crystal; symmetry; functional; V/N [A^3/atom]
ZrV2N4; Cmcm; PET-OMat-S (machine-learned potential); 10
Li2In4Bi2SeS3; C2; DFT (r2SCAN); 28